Simulation summary

formula, space group, system, functional, remark, result
Fe2CoNi3, Cmmm, -, PBEsol, -, DOS within ~0.2 eV of EF 0.738 states/eV per atom; near-EF spin polarization -55.93 %; GH 108.6 GPa; Hill-averaged Young's modulus 279.9 GPa; maximum atom-resolved spin moment 2.684 Bohr magnetons; Poisson's ratio (Voigt–Reuss–Hill average) 0.289
hexagonal Y2CuAl3, P6_3/mmc, -, r2SCAN, -, formation energy per atom -0.51 eV/atom
L12 TiPt3, Pm-3m, "Mn substituting for Pt, 1 in 24", PBEsol, doubtful, total magnetic moment per cell 1.901 Bohr magnetons
orthorhombic FeCoSi (010), Pnma, 5.6-Å-thick slab, LDA, -, electron work function 5.00 eV